Formula  System  Functional  Remark  Result
polar orthorhombic (Pca21) ZrO2 with Be on 3.12% of the cation sites and compensating vacancies on 1.56% of the O sites  stress-free, one quasi-random Zr31BeO63 cell  PBEsol  -  mean static k value at fixed strain 29.8; static dielectric constant along the long a axis at fixed strain 23.6; static dielectric constant along b at fixed strain 29.9; static dielectric tensor component ε33 at fixed strain, with 3 along the polar axis c 35.8
ZrO2 in the tetragonal P42/nmc structure with Ba replacing 3.12% of the cations, charge-balanced by vacancies on 1.56% of the O sites  epitaxially strained to the (111) plane of the polar phase at +2% biaxial strain, in its own lowest-energy orientation, single Zr31BaO63 SQS  PBEsol  the same calculation in r2SCAN+rVV10 missed its lab check; the tetragonal cell is distorted, and is tetragonal only on average  mean static k value at fixed strain 42.4; out-of-plane static permittivity at fixed strain, fourfold axis about 55° from the film normal 32.8; smallest principal component of the clamped static dielectric tensor 25.6; intermediate principal static κ at fixed strain 34.1; maximum principal value of the clamped static dielectric tensor (constant strain) 67.5
Ce-doped m-ZrO2 (P21/c), 6.25 cat% Ce  epitaxially strained to the (001) plane of the polar phase at -1% biaxial strain, in its own lowest-energy orientation, single Zr30Ce2O64 SQS  r2SCAN  not checked against measurements  mean static k value at fixed strain 20.5; clamped static out-of-plane κ for the long axis along the film normal and the 2-fold axis in the film plane 17.4; mean electronic dielectric constant 4.99; smallest principal component of the clamped static dielectric tensor 17.1; intermediate principal static κ at fixed strain 21.8; maximum principal value of the clamped static dielectric tensor (constant strain) 22.5
ZrO2 (polar orthorhombic, No. 29) doped with Ca and Ta on 3.12% and 6.25% of the cation sites respectively  fully relaxed, single Zr29Ta2CaO64 SQS  r2SCAN+rVV10  -  mean static k value at fixed strain 25.3; static dielectric constant along the long a axis at fixed strain 21.8; static dielectric constant along b at fixed strain 27.5; static dielectric tensor component ε33 at fixed strain, with 3 along the polar axis c 26.6
polar orthorhombic (Pca21) ZrO2 with Al on 6.25% of the cation sites and compensating vacancies on 1.56% of the O sites  (001) film at 0% biaxial strain, one quasi-random Zr30Al2O63 cell  LDA  not checked against measurements  mean static k value at fixed strain 28.3; static dielectric constant normal to the film at fixed strain 35.9; mean electronic dielectric constant 5.37; static dielectric constant along the long a axis at fixed strain 21.4; static dielectric constant along b at fixed strain 27.7; static dielectric tensor component ε33 at fixed strain, with 3 along the polar axis c 35.9
perovskite SrHfO3 with 1 Al for Hf and 1 Nb for Hf in 8 formula units  lowest arrangement found, stress-free, space group P-1, pseudocubic axes a ≤ b ≤ c, single domain at 0 K and fixed strain  LDA  the same calculation in r2SCAN+rVV10 missed its lab check  mean static dielectric constant ε0 38.9; static dielectric tensor component εaa 36.9; static dielectric tensor component εbb 40.5; static relative permittivity along the c axis 39.4
monoclinic (P21/c) ZrO2 with N on 3.12% of the anion sites and H on 3.12% of the anion sites  stress-free, Zr32O60N2H2 cell  HSE06  -  mean static k value at fixed strain 19.1; smallest principal component of the clamped static dielectric tensor 16.5; intermediate principal static κ at fixed strain 20.0; maximum principal value of the clamped static dielectric tensor (constant strain) 20.8
(Sc, Nb) co-doped monoclinic HfO2 (P21/c) with 6.25% Sc and 6.25% Nb on the cation sites  fully relaxed, single Hf28Sc2Nb2O64 SQS  HSE06  -  mean static k value at fixed strain 18.0; smallest principal component of the clamped static dielectric tensor 14.8; intermediate principal static κ at fixed strain 18.6; maximum principal value of the clamped static dielectric tensor (constant strain) 20.4
(Sr, Ta) co-doped rutile TiO2 with 1 Sr and 2 Ta on Ti sites in 8 formula units  lowest-energy config. found, zero-stress cell, s.g. Cm, ideal-rutile axes a ≤ b, monodomain, const. strain, 0 K  PBEsol  the same calculation in r2SCAN+rVV10 missed its lab check; the cell is polar, so this may be a frozen ferroelectric's response; undoped rutile TiO2 comes out much too soft  mean static dielectric constant ε0 33.4; static dielectric tensor component εaa 32.7; static dielectric tensor component εbb 32.7; static relative permittivity along the c axis 34.9
Hf0.5Zr0.5O2 in the tetragonal P42/nmc phase with 6.25% silicon substitution on the cation sublattice  epitaxially strained to the (001) plane of the polar phase at -3% biaxial strain, in its own lowest-energy orientation, single Hf15Zr15Si2O64 SQS  LDA  the same calculation in r2SCAN+rVV10 missed its lab check; the tetragonal cell is distorted, and is tetragonal only on average  mean static k value at fixed strain 27.4; static εzz at fixed strain (z along both the film normal and the fourfold axis) 19.4; smallest principal component of the clamped static dielectric tensor 19.1; intermediate principal static κ at fixed strain 27.3; maximum principal value of the clamped static dielectric tensor (constant strain) 35.8
tetragonal (P42/nmc) HfO2 with N on 3.12% of the anion sites and F on 3.12% of the anion sites  relaxed lattice, Hf32O60N2F2 simulation cell  HSE06  the same calculation in r2SCAN+rVV10 missed its lab check; the tetragonal cell is distorted, and is tetragonal only on average  mean static k value at fixed strain 27.2; smallest principal component of the clamped static dielectric tensor 19.0; intermediate principal static κ at fixed strain 29.7; maximum principal value of the clamped static dielectric tensor (constant strain) 33.0
anatase TiO2 with 1 Sc for Ti and 1 F for O in 8 formula units  lowest arrangement found, stress-free, space group Cmm2, the ideal anatase cell's axes a ≤ b, single domain at 0 K and fixed strain  PBEsol  the same calculation in r2SCAN+rVV10 missed its lab check  mean static dielectric constant ε0 51.0; static dielectric tensor component εaa 51.9; static dielectric tensor component εbb 76.3; static relative permittivity along the c axis 24.7
Mg-doped rutile TiO2 with 2 Mg replacing Ti and 2 O vacancies per 8 formula units  lowest-energy arrangement identified, unstressed, P1, a ≤ b in the ideal rutile setting, single-domain constant-strain response at 0 K  LDA  the same calculation in r2SCAN+rVV10 missed its lab check; the rutile cell is probably only metastable; undoped rutile TiO2 comes out much too soft  mean static dielectric constant ε0 24.7; static dielectric tensor component εaa 27.3; static dielectric tensor component εbb 27.2; static relative permittivity along the c axis 19.6
anatase TiO2:Sc,V (1 Sc and 1 V at Ti sites, 16-formula-unit cell)  most stable ordering identified (P1), optimized at zero stress, undistorted anatase axes labeled so that a ≤ b, single-domain state at 0 K and fixed strain  LDA  the same calculation in r2SCAN+rVV10 missed its lab check; the cell is polar, so this may be a frozen ferroelectric's response  mean static dielectric constant ε0 43.7; static dielectric tensor component εaa 54.4; static dielectric tensor component εbb 48.0; static relative permittivity along the c axis 28.6
ZrO2 (polar orthorhombic Pca2₁) doped with Bi on 6.25% of the cation sublattice and charge-balanced by vacancies on 1.56% of O sites  fully relaxed, single Zr30Bi2O63 SQS  PBEsol  -  mean static k value at fixed strain 27.4; static dielectric constant along the long a axis at fixed strain 23.6; static dielectric constant along b at fixed strain 29.1; static dielectric tensor component ε33 at fixed strain, with 3 along the polar axis c 29.4
Hf0.5Zr0.5O2 in the polar orthorhombic Pca2_1 structure doped with Ge at 6.25% of cation sites and containing uncompensated O vacancies at 3.12% of O sites  fully relaxed, single Hf15Zr15Ge2O62 SQS  HSE06  not checked against measurements  mean static k value at fixed strain 23.3; mean electronic dielectric constant 4.58; static dielectric constant along the long a axis at fixed strain 21.5; static dielectric constant along b at fixed strain 23.6; static dielectric tensor component ε33 at fixed strain, with 3 along the polar axis c 24.7